1. hexagonal Mg$_{3}$V$_{5}$B$_{12}$ (P$\bar{6}$m2, No. 187): r²SCAN spin polarisation of the current, negative for the minority spin 0.0 %